We ran transition-state theory on ωB97M-V//r²SCAN+rVV10 on the reaction O-SiHCl2* + O3 → O-SiCl2(OOOH)* (oxidant's insertion; following O-H* + SiHCl3 → O-SiHCl2* + HCl; the grafted Si is bonded to one O of the surface) on α-cristobalite SiO₂(101) surface with a single-silanol density of 4.9 nm⁻² (surface supercell of 1.63 nm²) (remark: not checked against measurements; one determinant describes ozone poorly) and found that its log10 of the rate coefficient in s⁻¹ for crossing the barrier out of the adsorbed state at 300 °C is 5.3 and its log10 of the rate coefficient in s⁻¹ for crossing the barrier out of the adsorbed state at 400 °C is 6.3. We ran transition-state theory on r²SCAN+rVV10 on the etch step (*Si)2SiBr2 → the surface without it + SiBr2(g) (SiBr2 leaving; once the site has reacted with 1 Br2) on (2×1) Si(100) with Br on every dimer atom, one each (cell area 1.18 nm²) (remark: this method missed its lab check on barriers; includes the strain of a crowded layer; one ligand starts as a bridge to another atom; other bonds change too) and found that its lg(k/s⁻¹) for passage over the barrier at 25 °C is -5.3, its lg(k/s⁻¹) for passage over the barrier at 250 °C is 2.6 and its lg(k/s⁻¹) for passage over the barrier at 600 °C is 6.8. We ran transition-state theory on HSE06-D3(BJ)//r²SCAN+rVV10 with a ωB97M-V cluster correction on the etch step (*Ge)2(*GeH)GeH + HF(g) + H2O(g) → (*Ge)2GeHF + *GeH2 + H2O(g) (HF breaking the Ge-Ge dimer bond, with H2O as the proton's relay) on (2×1) Ge(100) with one hydrogen atom chemisorbed on each atom of the surface dimers (in-plane cell area of 1.28 nm²) (remark: r2SCAN+rVV10 missed its lab check on barriers) and found that its common logarithm of the rate coefficient in s⁻¹ for crossing the barrier from the adsorbed state at 25 °C is -13.9, its common logarithm of the rate coefficient in s⁻¹ for crossing the barrier from the adsorbed state at 250 °C is -2.5 and its common logarithm of the rate coefficient in s⁻¹ for crossing the barrier from the adsorbed state at 600 °C is 3.5.